{"compound": "(131)-oriented Zr6C3O2 surface", "space_group": "C2/m, monoclinic", "method": "r2SCAN", "vacuum work function [eV]": 2.87}
{"compound": "LuPtSn", "space_group": "P-62m, hexagonal", "method": "r2SCAN", "theoretical density [g/cc]": 12.96, "decomposition energy ΔE_d (compound minus competing phases) [meV per atom]": -138, "cohesion energy [eV atom⁻¹]": 5.52, "Fermi-level density of states [per eV per atom]": 0.29}
{"compound": "Al6Ge5", "space_group": "R-3c, rhombohedral", "method": "r2SCAN", "r2SCAN-calculated ε_inf": 27.41}
{"compound": "(114)-oriented Si2BP surface", "space_group": "I-42d, tetragonal", "method": "r2SCAN", "remark": "may be polar", "γ_surf [J m⁻²]": 1.76}
{"compound": "silicon(IV) selenide", "space_group": "I-42d, tetragonal", "experiment": "SiSe2 (phase not stated): formation enthalpy = -177.6 kJ/mol (single crystal, 298.15 K, fluorine combustion calorimetry)", "method": "r2SCAN", "heat of formation [eV atom⁻¹]": -0.51}
{"compound": "Ga2AlN3", "space_group": "Imm2, orthorhombic", "method": "r2SCAN", "bulk modulus [GPa]": 201}
{"compound": "BaMg2Ga2N4", "space_group": "Cm, monoclinic", "method": "HSE06", "calculated energy gap [eV]": 3.19}
{"compound": "In4Se3S", "space_group": "P63mc", "method": "r2SCAN", "G [GPa]": 12, "Young's modulus [GPa]": 30}
{"compound": "wolframite-type gallium orthotantalate", "space_group": "P2/c, monoclinic", "method": "r2SCAN+U", "bulk modulus [GPa]": 224}
{"compound": "BaDyCuTe3", "space_group": "Cmcm, orthorhombic", "method": "r2SCAN", "r2SCAN phonon thermal conductivity in the a direction at 300 K from Boltzmann transport theory [W m-1 K-1]": 2.02, "κ_lat,b (300 K, BTE, r2SCAN) [W m-1 K-1]": 0.81, "lattice thermal conductivity κ_L in the c direction at 300 K from the phonon BTE with the r2SCAN functional [W m-1 K-1]": 1.08, "phonon mean free path at which the normalized cumulative κ_L reaches 0.5 (BTE with r2SCAN, T = 300 K) [nm]": 17.1, "isotopically pure average lattice thermal conductivity at 300 K (r2SCAN, BTE) [W m-1 K-1]": 1.31, "four-phonon scattering fraction for heat-carrying modes at 300 K from the Boltzmann transport equation with r2SCAN [%]": 13.6}
{"compound": "HfGeO4", "space_group": "I41/amd", "method": "G₀W₀@r2SCAN, with spin-orbit coupling where it matters, averaged at 300 K, over all directions", "G₀W₀ mean hole effective mass m_h* [m0]": 2.52}
{"compound": "IrSb", "space_group": "P63/mmc", "method": "r2SCAN", "theoretical density [g/cc]": 13.34, "decomposition energy ΔE_d (compound minus competing phases) [meV per atom]": 95, "cohesion energy [eV atom⁻¹]": 5.07, "Fermi-level density of states [per eV per atom]": 0.45}
{"compound": "LaAgOS", "space_group": "P4/nmm", "method": "HSE06", "calculated minimum direct band gap [eV]": 2.38, "calculated band gap with SOC [eV]": 2.35}
{"compound": "Cd3Te2Se", "space_group": "Cc", "system": "temperature: 600, carriers: holes, doping: 19", "method": "AMSET, without screening, in r2SCAN with spin-orbit coupling", "AMSET-calculated hole mobility μ_h at 600 K [cm2/V·s]": 16, "S (AMSET, p = 10¹⁹ cm⁻³, T = 600 K) [μV K⁻¹]": 393, "peak thermoelectric power factor (PF) for holes calculated with AMSET at 600 K [μW/(cm K²)]": 9.4}
{"compound": "(010)-oriented orthorhombic calcium hafnium oxide surface", "space_group": "Pnma, orthorhombic", "method": "r2SCAN", "γ_surf [J m⁻²]": 1.38}
{"compound": "Ti3Ta", "space_group": "Imm2, orthorhombic", "method": "r2SCAN", "mean atomic volume [Å³ per atom]": 17.6}
{"compound": "CsK2Ho(PO4)2", "space_group": "P-3m1, trigonal", "method": "HSE06", "remark": "4f levels left out", "calculated energy gap [eV]": 6.81}
{"compound": "ilmenite sodium metaantimonate", "space_group": "R-3, rhombohedral", "method": "Kwant, on bands from HSE06 with spin-orbit coupling", "remark": "or less, for an indirect gap, without phonons", "peak forward tunneling current density [log₁₀ of A/cm²]": -6, "tunnelling current density under 0.3 V reverse bias [log₁₀ of A/cm²]": -6}
{"compound": "Zn4OTe3", "space_group": "P-43m, cubic", "method": "HSE06", "calculated minimum direct band gap [eV]": 0.30, "calculated band gap with SOC [eV]": 0.11, "theoretical density [g/cc]": 5.78, "decomposition energy ΔE_d (compound minus competing phases) [meV per atom]": 216}
{"compound": "LiPd3In4", "space_group": "R-3m, rhombohedral", "method": "r2SCAN", "G [GPa]": 30, "Young's modulus [GPa]": 81}
{"compound": "Pr2Ir3Al9", "space_group": "Cmcm, orthorhombic", "method": "r2SCAN", "G [GPa]": 88, "Young's modulus [GPa]": 216}
{"compound": "(217)-oriented W3Mo4 surface", "space_group": "I4/mmm, tetragonal", "method": "r2SCAN", "γ_surf [J m⁻²]": 3.37}
{"compound": "sulfur(VI) fluoride", "space_group": "C2/m, monoclinic", "method": "r2SCAN+rVV10", "heat of formation [eV atom⁻¹]": -1.95}
{"compound": "Zr4BN3", "space_group": "R-3m", "method": "r2SCAN", "bulk modulus [GPa]": 231}